Calculated properties

Na₂Pt₃Si₅ (Ibam) by r2SCAN meta-GGA => Fermi-level density of states projected onto silicon p orbitals 0.201 per eV per atom of any kind